At the HSE level, Ti₂TaMoC₃ in #2 shows a volume of 12 Å³/atom.

According to HSE06+D3, HI₃ in #11 has a shortest I–neighbor distance in the first coordination shell of 1.615 Å and a maximum first-shell bond length around iodine of 3.393 Å.

According to r²SCAN, LaIn₂BiSe₄ in #10 (+1.2% biaxial strain in the (010) plane) has a volume of 31 Å³/atom.

According to HSE06+D3, C4F6 in R-3m has a volume of 14 Å³/atom.

According to DD-RSH-CAM, CdH₁₂TeO₉ in #146 (on the lattice of MgH12TeO9) has a calculated smallest valence-to-conduction band gap at the same k-point of 7.455 eV.

At the HSE level, Cu₂CaSiTe₄ in #121 shows a calculated smallest valence-to-conduction band gap at the same k-point of 2.206 eV.

According to LDA, KZrS₂ in #166 has an elastic tensor component C13 of 42.43 GPa, an elastic tensor component C33 of 117.0 GPa, an elastic tensor component C44 of 48.83 GPa, a Poisson's ratio νH in the Hill approximation of 0.243, a polycrystalline P-wave velocity of 5.705 km/s and a polycrystalline transverse sound velocity of 3.322 km/s.

According to GGA-PBEsol, La2Ru2GaSi in P4mm (on the lattice of La2Ru2SnSi) has an electronic DOS in a window of about ±0.2 eV centered on the Fermi energy of 0.834 states/eV per atom.

At the rev-vdW-DF2 level, RuIr in P-3m1 (remark: doubtful: the average over energy may be far from the value at the Fermi level itself, and can even change the other way) shows an electronic DOS in a window of about ±0.2 eV centered on the Fermi energy of 0.891 states/eV per atom.

According to r2SCAN+rVV10, Ba3Sr2CaPd3Ag3 in C2 has a volume of 30 Å³/atom.

At the MACE-MPA-0 (machine-learned potential) level, Ti₆CuGa₂ in #189 shows a polycrystalline shear modulus in the Voigt-Reuss-Hill approximation of 40.47 GPa, an E_VRH of 108.3 GPa, an elastic tensor component C11 of 171.3 GPa, an elastic tensor component C12 of 93.38 GPa, an elastic tensor component C13 of 93.19 GPa and an elastic tensor component C33 of 119.9 GPa.

At the GGA-PBEsol level, RuCu2Al4 in Cmmm shows an electronic DOS in a window of about ±0.2 eV centered on the Fermi energy of 0.290 states/eV per atom, a polycrystalline shear modulus in the Voigt-Reuss-Hill approximation of 81.18 GPa, an E_VRH of 204.2 GPa, a Poisson's ratio νH in the Hill approximation of 0.258, a polycrystalline P-wave velocity of 6.659 km/s and a polycrystalline transverse sound velocity of 3.804 km/s.

According to PET-OMAD-S (machine-learned potential), Pd₅SnGa in #123 has a heat of formation of -0.5 eV/atom.

According to HSEsol, Hf₅Fe₄Cu in #123 has a calculated band gap of 0.0 eV.

According to GGA-PBEsol, Li₃SbS₄ in #139 has a heat of formation of -0.8 eV/atom.

According to optPBE-vdW, Mg₃Zn₂Se₂Te₃ in #44 has a heat of formation of -0.8 eV/atom.

At the r²SCAN level, MoCo₄Al₅ in #123 shows a volume of 12 Å³/atom.

According to DSH+SOC, C₁₀H₁₀F₆IN₂P in #12 has a calculated band gap of 6.8 eV.

At the r²SCAN level, AuCuPdSn in Ama2 shows a volume of 16 Å³/atom.

At the MACE-MPA-0+D3(BJ) (machine-learned potential) level, Lu₂CCl₂ in #164 (on the lattice of Sc2CCl2) shows a bulk modulus of 74 GPa.

According to MEAM (force field), Fe₅CoNi in #160 (remark: without LO-TO splitting) has an ω_max(Γ) of 290 1/cm.

According to LDA, ZrMoGe4 in F222 (on the lattice of TiMoGe4) has an electronic DOS in a window of about ±0.2 eV centered on the Fermi energy of 0.366 states/eV per atom.

At the HSE level, Ge₄OF₆ in #146 shows a calculated band gap of 5.0 eV.

According to GGA-PBEsol, TaPtSi in #62 (+1.5% biaxial strain in the (001) plane, other dimensions held) has an electronic DOS in a window of about ±0.4 eV centered on the Fermi energy of 0.525 states/eV per atom, a strain-induced change in total energy of 10.89 meV per atom and an average in-plane normal stress (+ tensile, − compressive) of 7.464 GPa.

According to vdW-DF2, Hg₂SiTe₄ in #121 has a heat of formation of -0.1 eV/atom.

According to RPA@r2SCAN, TiPtNiZn in #119 has a heat of formation of -0.7 eV/atom.

At the LDA level, Ru₂RhNi₂Ga₅ in #166 (+1% uniaxial strain along [0001], other dimensions held) shows a calculated band gap of 0.0 eV.

At the GGA-PBEsol level, HgMg₇S₆Se₂ in #156 shows a conduction-band effective mass of 0.25 m_e.

At the EAM (force field) level, CuAg5 in Cmmm (-1.5% biaxial strain in the (001) plane) shows a volume of 16 Å³/atom.

According to r2SCAN+D3(BJ), C₂₂H₁₅F₂O₆P in #1 (remark: doubtful) has a directional harmonic mean hole mass ⟨1/mh*⟩⁻¹ of 2.542 m_e.

At the WC level, PbLaAgSe3 in P21/m shows a directional harmonic mean hole mass ⟨1/mh*⟩⁻¹ of 0.869 m_e.

According to r²SCAN, Ta₄AuC₂As in #187 (remark: doubtful: the average over energy may be far from the value at the Fermi level itself, and can even change the other way) has an electronic DOS in a window of about ±0.2 eV centered on the Fermi energy of 0.321 states/eV per atom.